Simulation summary

* Ru thermal ALD on Ru(0001) with Ru(DMBD)(CO)₃ as the precursor and N₂H₄ as the co-reactant, doses: 10 Pa for 2 s then 100 Pa for 10 s, with 5 s purges, dmbd: 2,3-dimethylbutadiene: a mean-field microkinetic model on rev-vdW-DF2 (worse than guessing on published processes) (remark: this model missed its lab check; the model has no sink for the precursor's carbon, so any that stays limits growth; self-limited growth, with solid C favoured) net per-cycle Ru growth at 300 °C 2.9 atoms/nm²